Compound	System	Method	Remark	Result
hydroxylated m-ZrO2(-111) slab carrying 4.5 bridging OH per nm²	reaction O-H* + Mo(MeCp)(CO)2(NO) → O-Mo(CO)2(NO)* + MeCpH (Mo(MeCp)(CO)2(NO) = dicarbonyl(methylcyclopentadienyl)(nitrosyl)molybdenum), cell footprint 1.33 nm²	r²SCAN+rVV10	-	ZPE(TS) − ZPE(separated reactants) -0.11 eV
(2×1)-reconstructed Ge(100) carrying one Cl on every dimer atom	etch step (*Ge)GeCl3 + Cl(g) → *Ge• + GeCl4(g) (Cl• breaking the last Ge-Ge back bond; once the site has reacted with 2 Cl2), simulation cell with a 1.28 nm² cross-section parallel to the surface	r²SCAN+rVV10	includes the strain of a crowded layer; without the halogen atom's spin-orbit coupling	zero-point correction to the apparent activation barrier, measured from the separated reactants 0.01 eV; zero-point energy contribution to the adsorption energy prior to reaction 0.01 eV; zero-point correction to ΔE_r, non-interacting reactants to non-interacting products 0.02 eV
amorphous Ta2O5	reaction Ta-O + NH3 → Ta-NH2 + H-O of one molecule with one Ta-O bond, at one 1.92 Å bond picked for a low product, with the attacked Ta bonded to 5 O, and the leaving O to 2 Ta at an angle of 153° to the bond	r²SCAN+rVV10	a learned potential made the glass; the attacked bond doesn't fully break	ZPE(TS) − ZPE(free gas) − ZPE(empty glass) 0.02 eV
hydrogenated amorphous silicon carbide (SiC:H) with 42% H (modelled as Si40C44H60)	reaction Si-CH3 + H2 → Si-H + CH4 of one molecule with one Si-CH3 bond, at one 1.88 Å bond picked as typical, with the attacked Si bonded to 4 C, and the leaving C to 3 H and 1 Si at angles of 109°, 112° and 113° to the bond	r²SCAN+rVV10	the glass is a bond-switching model; other bonds change too	ZPE(TS) − ZPE(free gas) − ZPE(empty glass) 0.13 eV
a-Hf2Si2O5N2	reaction Hf-N + H2O → Hf-OH + H-N of one molecule with one Hf-N bond, attack at Hf bearing 3 O and 2 N, at one 2.01 Å bond selected for a low-energy TS, leaving N attached to 4 Hf with its other bonds at 96°, 103° and 151° to this one	r²SCAN+rVV10	a learned potential made the glass; other bonds change too; the attacked bond doesn't fully break	ZPE(TS) − ZPE(free gas) − ZPE(empty glass) -0.01 eV; ΔZPE of reaction (vs. free molecule + bare glass) 0.14 eV
hydroxylated anatase TiO2(001) with 4.7×10¹⁴ cm⁻² terminal OH groups	reaction O-H* + SiCl4 → O-SiCl3* + HCl (first ligand exchange), cell cross-section 1.28 nm² parallel to the surface	r²SCAN+rVV10	the saddle covers only part of the step	ΔZPE of the transition state relative to the separated reactants 0.04 eV
a-SiBCN containing 8 at.% H (Si28B24N54C8H10 cell)	reaction Si-N + HF → Si-F + H-N of one molecule with one Si-N bond, single bond of length 1.8 Å chosen for a low saddle-point energy, nearest neighbours 3 N and 1 C for the attacked Si and 3 Si for the leaving N, angles to the bond at the latter 100° and 107°	r²SCAN+rVV10	the glass is a bond-switching model; this glass's gap and easiest reactions may be those of defects; the attacked bond doesn't fully break	ZPE(TS) − ZPE(free gas) − ZPE(empty glass) 0.04 eV; ΔZPE of reaction (vs. free molecule + bare glass) 0.13 eV
amorphous SiO2 with one OH group per six Si atoms (Si36O75H6 model)	reaction Si-OH + NH3 → Si-NH2 + H2O of one molecule with one Si-OH bond, one site selected for a low-lying product, d(Si–O) = 1.62 Å, ∠Si–O–H = 114°, attacked Si with 4 O neighbors, leaving O with 1 H and 1 Si	r²SCAN+rVV10	the glass is a bond-switching model; the highest of 2 saddles	ZPE(TS) − ZPE(free gas) − ZPE(empty glass) 0.03 eV